[PBEsol] ZrAuInSn (Pmmm, #47), neutral vacant indium site, supercell of 32 atoms: electronic DOS in a window of about ±0.4 eV centered on the Fermi energy = 0.419 states/eV per atom